SiO₂ (framework type CAN) at T = 440 K and p = 8 bar / PBE-D3(BJ) / energy relative to quartz 10.4 kJ/mol per T